{"compound": "F-terminated Si(100)-(2×1), one F per dimer atom", "system": "etch step (*Si)2SiF2 + F2(g) → (*Si)SiF3 + *SiF (F2 breaking the Si-Si back bond; once the site has reacted with 1 F2), 1.18 nm² surface cell", "method": "r²SCAN+rVV10", "length of the new Si-F bond in the product (shorter of two) [Å]": 1.60, "length of the new Si-F bond in the product (longer of two) [Å]": 1.65}
{"compound": "α-cristobalite SiO2(101) slab terminated by 4.9 single Si–OH groups per nm² of surface", "system": "etch step (*O)2(*S)SiF + HF(g) + H2O(g) → (*O)2SiF2 + *SH + H2O(g) (HF breaking the Si-S back bond, with H2O as the proton's relay; S in place of one of the site's O neighbours), 1.63 nm² surface cell", "method": "r²SCAN+rVV10", "length of the new Si-F bond in the product [Å]": 1.57, "length of the new S-H bond in the product [Å]": 1.34}
{"compound": "Si0.5Ge0.5(100)-2×1 with one H saturating the dangling bond of each dimer atom", "system": "etch step (*Ge)(*GeH)(*Si)SiH + F2(g) → (*GeH)(*Si)SiHF + *GeF (F2 breaking the Si-Ge back bond), reactant geometry at Si: r(Si–H) = 1.49, r(Si–Si) = 2.36, r(Si–Ge) = 2.40 and 2.45 Å, scissile bond 2.40 Å, A_cell = 1.22 nm²", "method": "r²SCAN+rVV10", "remark": "one random arrangement of the alloy", "length of the new Si-F bond in the product [Å]": 1.60, "length of the new Ge-F bond in the product [Å]": 1.80}
{"compound": "β-Si3N4(0001) with 6.0 NH2 and 6.0 NH per nm²", "system": "etch step (*N)2(*NH)SiF + HF(g) + iPrOH(g) → (*N)2SiF2···*NH2 + CH3(CH(CH3)(OH))(g) (HF adding across the Si-N back bond (to *NH), with iPrOH as the proton's relay), 1.50 nm² cell", "method": "r²SCAN+rVV10", "length of the new Si-F bond in the product [Å]": 1.70, "length of the new N-H bond in the product [Å]": 1.05}